Compound  Symmetry  Case  Method  Remark  Cell length a [Å]  Unit-cell parameter b [Å]  Length of lattice vector c [Å]  D_calc [g/cm^3]  Mean NN distance [Å]  Shortest N–neighbor distance in the first coordination shell [Å]
F2LiMn2N2  Cm  +0.5% biaxial strain in the (001) plane  DFT-PBE  not the ground state  9.841  6.214  6.603  3.703  1.885  1.787